Computed values

Formula, System, Theory, Remark, a_iso(¹⁴N) [MHz], ¹⁴N dipolar HFCC A_dip (A∥ = A_iso + 2A_dip) [MHz]
β-Si3N4, "Si interstitial (Si_i), charge +3, spin 1/2, about Cs symmetry, nucleus: N with 3 Si at 1.74 to 1.76 Å, 1.74 Å from the atom with the most spin", r2SCAN on HSE06 geometries, in a test radical the isotropic part was over 25% off the all-electron value, 13.8, 8.23